r2SCAN+rVV10 predicts that the reaction O-H* + MoCl5 → O-MoCl4* + HCl at a full inhibitor layer of (dimethylamino)trimethylsilane (bound by SiMe3(NMe2) + H* → SiC3H9* + C2H7N; 0.7 per nm²) on methylated amorphous SiO2 (a model of SiOCH), with 2.8 Si-CH3 and 1.4 OH per nm² (1.45 nm² cell) (remark: one patch of a glass that a learned potential made; the slab may have a lower form) has a transition-state H–Cl distance (reacting atoms) of 1.47 Å, a transition-state Mo–O distance (reacting atoms) of 2.02 Å, a transition-state O–H distance (reacting atoms) of 1.32 Å and a transition-state Mo–Cl distance (reacting atoms) of 2.63 Å.
r2SCAN+rVV10 predicts that the reaction O-H* + MoO2Cl2 → O-MoO2Cl* + HCl at a full inhibitor layer of hexafluoroacetylacetone (enol) (bound by Hhfac + OH* → C5HO2F6* + H2O; 2.7 per nm²), less one molecule per cell, on amorphous Al2O3 with 7.2×10¹⁴ OH/cm² (simulation cell cross-section 1.11 nm²) (remark: one patch of a glass that a learned potential made; the slab has a lower form) has a transition-state H–Cl distance (reacting atoms) of 1.61 Å, a transition-state Mo–O distance (reacting atoms) of 2.19 Å, a transition-state O–H distance (reacting atoms) of 1.13 Å and a transition-state Mo–Cl distance (reacting atoms) of 3.41 Å.